Within HSE06, Nb3 S6 W1 [R3, No. 146] (remark: doubtful: it includes the strain energy of another functional's geometry) is found to have a formation energy from the elements of -0.90 eV/atom. Al1 Pd2 Sr1 Zn1 [I-4m2, No. 119] was studied in PET-OMat-S (machine-learned potential), where its formation energy from the elements equals -0.63 eV/atom. Within optB86b-vdW, BaO4 [C2/c] (remark: doubtful: it includes the strain energy of another functional's geometry) is found to have a formation energy from the elements of -1.31 eV/atom. Ta5C3P2 [R-3m] was studied in r2SCAN+SOC (remark: doubtful: it includes the strain energy of another functional's geometry), where its formation energy from the elements equals -0.80 eV/atom. Ir2 Mo5 Ti1 [P-4m2, No. 115] was studied in PBEsol, where its formation energy from the elements equals -0.24 eV/atom. Ge1 Pd5 [Cmme, No. 67] was studied in LAK (remark: doubtful: it includes the strain energy of another functional's geometry), where its formation energy from the elements equals -0.17 eV/atom. Within r²SCAN, Ag2 Al1 In1 S2 Te2 [C2, No. 5] is found to have a formation energy from the elements of -0.55 eV/atom. Hg3 Se2 Sn1 Te2 [P4mm, No. 99] was studied in r²SCAN, where its formation energy from the elements equals -0.17 eV/atom.